{"formula": "MgZnSn intermetallic", "sg": "P63/mmc, no. 194", "case": "same cell size and shape as MgZnGe", "xc": "DFT-r2SCAN", "mean distance to the nearest neighbour [Å]": 2.611, "mean distance from the Sn site to its 3 nearest neighbours [Å]": 2.396}
{"formula": "Zr2FeIr2CoAl2", "sg": "P-4m2, no. 115", "case": "uniaxial [001] strain of +1.5%", "xc": "DFT-r2SCAN", "remark": "doubtful", "calculated band gap [eV]": 0.00}
{"formula": "RuNiCu5Al", "sg": "Pmm2", "xc": "SevenNet-l3i5 (machine-learned potential)", "shear modulus (Hill average) [GPa]": 40.64, "Young's modulus (Hill average) [GPa]": 112.8, "Poisson's ratio (Hill average)": 0.388, "longitudinal speed of sound in a polycrystal [km/s]": 5.122, "transverse speed of sound in a polycrystal [km/s]": 2.191, "elastic Debye temperature [K]": 318.8}
{"formula": "GeBiTe3", "sg": "R-3, no. 148", "xc": "r²SCAN+D3(BJ)", "volume [Å³/atom]": 33.9}
{"formula": "NpAl3 intermetallic", "sg": "Pm-3m, no. 221", "case": "uniaxial [110] strain of +4.5%", "xc": "DFT-HSE06", "remark": "not the ground state; doubtful", "lowest optical phonon at the zone centre (negative if imaginary) [cm⁻¹]": 143.7}
{"formula": "VSn2TaTe7Se", "sg": "Pm, no. 6", "xc": "r²SCAN+rVV10", "reflectance at 589 nm [%]": 40.49, "refractive index at 589 nm": 2.841, "extinction coefficient at 589 nm": 2.084, "refractive index at 193 nm": 1.289, "extinction coefficient at 193 nm": 2.099}
{"formula": "1T-HfSe2", "sg": "P-3m1", "case": "+1.5% uniaxial strain along [0001]", "xc": "GLLB-SC", "hole mass (harmonic mean over directions) [m_e]": 0.297}
{"formula": "CuAg2NbS3Te", "sg": "Cc, no. 9", "xc": "PET-MAD-S 1.6 (machine-learned potential)", "formation energy [eV/atom]": -0.56}